DFT results

formula  symmetry  system  theory  remark  result  lab value
alpha-gallium nitride  -  +2% biaxial strain in the (0001) plane, other dimensions held  r²SCAN  -  static k value 10.6  unstrained GaN (hexagonal, P63mc): static permittivity = 9 (298 K)
Sr2TiSnO6  Fm-3m  +1% biaxial strain in the (001) plane  rigid-ion Morse (force field)  -  total energy per atom referenced to zero strain 2.173 meV atom⁻¹; average in-plane normal stress (+ tensile, − compressive) 2.686 GPa  -
CsLiAu2  P4/mmm  at 2 GPa  PW91  doubtful  D(E) averaged from about 0.2 eV below to about 0.2 eV above EF 0.113 states/eV per atom  -
tetragonal PdTiCu2  P4/mmm, No. 123  on the lattice of Cu2ZrPd  PBE  -  D(E) averaged from about 0.2 eV below to about 0.2 eV above EF 1.177 states/eV per atom; ⟨vF⟩ 2.387 10⁵ m/s  -